{"compound": "ordered GeS₀.₂₅Se₀.₇₅", "space_group": "No. 2", "method": "LDA", "remark": "doubtful: it includes the strain energy of another functional's geometry", "energy per atom referenced to the Pm atomic arrangement [meV per atom]": -0.402}
{"compound": "HfMoO₅", "space_group": "No. 12", "system": "ordered Cm structure with 86% unlike-atom pairs", "method": "WC", "remark": "doubtful: it includes the strain energy of another functional's geometry", "energy per atom referenced to the Pm atomic arrangement [meV per atom]": -65.53}
{"compound": "O₅SbTa", "space_group": "No. 1", "system": "ordered P1 structure with 33% unlike-atom pairs", "method": "GGA-PBE", "remark": "doubtful: it includes the strain energy of another functional's geometry", "energy per atom referenced to the Pm atomic arrangement [meV per atom]": -15.69}
{"compound": "Al₂As₂In₂PSb", "space_group": "No. 1", "system": "ordered P1 structure with 56% unlike-atom pairs", "method": "LAK", "remark": "doubtful: it includes the strain energy of another functional's geometry", "energy per atom referenced to the Pm atomic arrangement [meV per atom]": -1.855}